First-principles data

Mn dopant at the fcc-Cu Σ7(111) twist GB, replacing the most tightly squeezed copper atom, one solute atom for every 1.16 nm² | r2SCAN (remark: this method missed its lab check) | solute binding energy relative to a substitutional site in bulk Cu, negative if bound: 0.02 eV
ruthenium at the coincidence-lattice interface of copper (111) with the tantalum-terminated (0001) face of WC-type TaN, solute replacing the most compressed Cu atom, one per 0.66 nm², 4:3 surface-cell coincidence, 30° rotation, strain on TaN -0.6% and -0.6% | r2SCAN (remark: not checked against measurements; an idealized interface, with no sites tried inside the TaN) | solute binding energy relative to a substitutional site in bulk Cu, negative if bound: -0.10 eV
Al at the Cu(111)/TiN(111) coincidence interface with N-terminated TiN, on the most loosely packed Cu site, 0.66 nm²/solute, 4:3 matched surface cells, rotated 30°, TiN strained by -2.4%/-2.4% | r2SCAN (remark: not checked against measurements; an idealized interface, with no sites tried inside the TiN) | solute binding energy relative to a substitutional site in bulk Cu, negative if bound: -0.01 eV
Mg at the coincidence interface of Cu(111) with Al-terminated α-Al2O3(0001), substituting on the most open Cu site, one solute atom per 0.72 nm², matched at 13:4 surface cells, rotated by 13.9°, Al2O3 strained by -4.2% and -4.2% | r2SCAN (remark: not checked against measurements; an idealized interface, with no sites tried inside the Al2O3; the cell's two interfaces act on each other across the thin layer; the solute relaxes over 1 Å off that site) | solute binding energy relative to a substitutional site in bulk Cu, negative if bound: -1.11 eV
Nb at the coincidence interface of Cu(111) with β-Si3N4(0001), one solute atom per 0.50 nm², matched at 9:1 surface cells, rotated by 0°, Si3N4 strained by -0.3% and -0.3% | RPBE (remark: not checked against measurements; an idealized interface, with no sites tried inside the Si3N4) | minimum segregation energy over all sites, relative to a substitutional site in bulk Cu (negative if bound): -0.76 eV
manganese at the coincidence-lattice interface between Cu(111) and the N-terminated (000-1) face of wurtzite-structure AlN, one impurity atom per 0.72 nm², near-coincidence match of 13:9 surface cells, in-plane rotation 13.9°, misfit accommodated by straining AlN -2.2% and -2.2% | r2SCAN (remark: not checked against measurements; an idealized interface, with no sites tried inside the AlN) | minimum segregation energy over all sites, relative to a substitutional site in bulk Cu (negative if bound): -1.10 eV
Mn at the Cu(111)/C-terminated 3C-SiC(-1-1-1) coincidence interface, one impurity atom per 0.72 nm², near-coincidence match of 13:9 surface cells, in-plane rotation 13.9°, misfit accommodated by straining SiC -1.4% and -1.4% | RPBE (remark: not checked against measurements; an idealized interface, with no sites tried inside the SiC) | minimum segregation energy over all sites, relative to a substitutional site in bulk Cu (negative if bound): -0.61 eV